Q: What does r2SCAN+rVV10 give for NaRh2SbZn (#139)?
A: The formation energy is -0.4 eV atom⁻¹.

Task: estimate the r2SCAN result for Tb2AlC2H (#166).
Answer: ⟨γ⟩_Wulff 0.81 J m⁻², area fraction of the dominant facet family in the Wulff shape 53 %, flatness of the equilibrium crystal shape 2.23, elongation of the Wulff shape 1, sphericity of the Wulff shape 0.76 and E_form (5 nm NP) -0.431 eV atom⁻¹

Q: What does r2SCAN+rVV10 give for HgSO4 (I41/amd)?
A: The formation energy is -1.1 eV atom⁻¹.
Experimentally, HgSO4 (Pmn21) has a formation enthalpy of -704.3 kJ/mol (298 K).

Q: What does r2SCAN+rVV10 give for Se2TeZn3 (#156)?
A: The total magnetic moment per atom is 0.0 μB/atom.

Task: estimate the r2SCAN result for HfTiN2 (Pmmn).
Answer: V/N 11 Å³ per atom

Q: What does r2SCAN+rVV10, with faces that PET-OMat relaxed and DFT didn't give for CsTl2TaTe4 (I-42m) (face: (0 0 1))?
A: The formation energy of a 5 nm nanoparticle (slabs relaxed with an MLIP only) is -0.557 eV atom⁻¹.

Task: estimate the HSE06, with the vacuum from r2SCAN+rVV10 result for the (10-11) surface plane of F6MgZn2 (#162).
Answer: HSE06 ionisation potential (IP) 10.42 eV and E_vac − E_CBM (HSE06, most stable face) 3.31 eV

Task: estimate the BEEF-vdW result for BaPd5 (#191).
Answer: total magnetic moment per atom 0.0 μB/atom

Task: estimate the r2SCAN result for NO2ScZn2 (#164).
Answer: formation energy -1.9 eV atom⁻¹

Task: estimate the r2SCAN+rVV10 result for Pd3P2S8 (P-3m1).
Answer: total magnetic moment per atom 0.0 μB/atom

Q: What does r2SCAN+rVV10 give for O3-NaCoO2 (R-3m)?
A: The V/N is 9 Å³ per atom.

Q: What does r2SCAN, with faces that a learned potential relaxed and DFT didn't give for GdPtP (P-6m2) (face: (0 0 1))?
A: The energy of formation of a 5 nm nanocrystal based on surface slabs optimised with an ML potential instead of DFT is -1.243 eV atom⁻¹.

Task: estimate the r2SCAN result for the (130) surface plane of GeHf3N (#63).
Answer: r2SCAN molecular adsorption energy of H2 -0.35 eV

Task: estimate the golden rule with model ε(q) on k·p from HSE with spin-orbit coupling, exact exchange interpolated by composition result for GaInAsSb at a strain of −2%.
Answer: log10 of the direct electron Auger coefficient Cn -25.65 cm⁶/s and log10 of the direct hole Auger coefficient Cp -27.32 cm⁶/s

Q: What does PBE give for Ba2GeSi (#59)?
A: The total magnetic moment per atom is 0.0 μB/atom.

Task: estimate the r2SCAN result for N8O6P6Sr3 (#147).
Answer: total magnetic moment per atom 0.0 μB/atom